DFT results

N dangling bond + F, backed by two Si, near the interface of Si₃N₄ on polar GaN faces, a-Si₃N₄/GaN(0001̄) N-face, interface 2, 1.8 Å into the a-Si₃N₄ by DFT (r2SCAN) (remark: one site in one model; the site was built around H, so may be tight; a lower structure may be missing; the passivant doesn't stay bonded at the defect; the defect moves or rebonds away from this site; not checked against measurements) => F binding energy, EF at the center of the GaN band gap, reference interstitial F 4.7 Å into amorphous Si₃N₄, positive when bound 0.31 eV, Eb (>0 bound) vs. interstitial F at 4.7 Å in a-Si₃N₄, EF = E_CBM(GaN) 0.20 eV